First-principles data

r²SCAN predicts that Li2BaMn4N4 (I4/mmm) has a density of 5.30 g/cm³, an energy above competing phases of 36 meV/atom and a cohesive energy of 3.99 eV/atom.
r²SCAN predicts that BaBiO3 (Pm-3m) has a density of 7.85 g/cm³, an energy above competing phases of 27 meV/atom, a cohesive energy of 4.54 eV/atom and a states at Fermi level of 0.16 per eV per atom. When BaBiO3 (orthorhombic) is measured, the density is 7.88 g/cm³.
r2SCAN+U gives Zn3CoO4 (Pmc21) a density of 5.59 g/cm³ and an energy above competing phases of 2 meV/atom.
r2SCAN+rVV10 gives Hg2Te (Cmcm) a density of 9.62 g/cm³, an energy above competing phases of 70 meV/atom and a cohesive energy of 1.37 eV/atom.
r2SCAN+rVV10 predicts that Ag2InAs (P63/mmc) has a density of 7.75 g/cm³, an energy above competing phases of 300 meV/atom, a cohesive energy of 2.89 eV/atom and a states at Fermi level of 0.32 per eV per atom.
r2SCAN+rVV10 gives TiCoZnSb2 (R3m) a density of 7.21 g/cm³, an energy above competing phases of 186 meV/atom, a cohesive energy of 3.67 eV/atom and a states at Fermi level of 0.47 per eV per atom.
r²SCAN gives TiCu3Au2 (Pmm2) a density of 11.97 g/cm³, an energy above competing phases of 104 meV/atom, a cohesive energy of 4.01 eV/atom and a states at Fermi level of 0.47 per eV per atom.
r2SCAN+rVV10 gives BaMg2Sb2 (P-3m1) a density of 4.44 g/cm³, an energy above competing phases of -112 meV/atom and a cohesive energy of 3.25 eV/atom. Measurements on it find a density of 4.47 g/cm³ (Al2CaSi2 type, X-ray density).
r²SCAN gives Ho4TcGe (P21/m) (NM calculation) a density of 9.43 g/cm³ and a states at Fermi level of 0.636 per eV per atom.
r²SCAN gives Pd8Sb (I4/mmm) a density of 11.65 g/cm³, an energy above competing phases of 1 meV/atom, a cohesive energy of 4.14 eV/atom and a states at Fermi level of 0.99 per eV per atom.
r2SCAN+rVV10 gives Cu2Ge2Te3 (R-3m) a density of 6.76 g/cm³, an energy above competing phases of 114 meV/atom and a cohesive energy of 3.40 eV/atom.
r2SCAN+rVV10 predicts that MgB2C2 (Pnnm) has a density of 2.54 g/cm³, an energy above competing phases of -113 meV/atom and a cohesive energy of 6.19 eV/atom.